Calculated properties

La3GeC [Pmc21, orthorhombic] by DFT-r2SCAN → nearest-neighbour La–C distance 2.54 Å, nearest-neighbour La–Ge distance 3.25 Å
La2Pt2In [P4/mbm, tetragonal] by DFT-r2SCAN → Pt–Pt nearest-neighbor distance 2.92 Å, nearest-neighbour La–Pt distance 2.95 Å, nearest-neighbour Pt–In distance 3.11 Å